Simulation summary

BEEF-vdW on rev-vdW-DF2 geometries run on clean copper (111) surface, ordered monolayer of the sulfonic acid C12H26O3S (R-SO3H → RSO3* + ½ H2, R = dodecyl), 4.55 molecules per square nanometre, with 1 in the computational cell (remark: not checked against measurements) finished: reaction energy per molecule (from the uncoated surface and the gas, negative if favourable) = -1.40 eV, work function of the uncoated surface = 4.98 eV